compound & symmetry & method & result \\
\hline
RuHf$_{2}$ & P-3m1, no. 164 & r2SCAN-L & calculated E$_{g}$ 0.0 eV \\
WMoSi4 & P4/mmm & DFT-PBEsol & bulk resistivity × MFP, c direction 41.76 10⁻¹⁶ Ω m² \\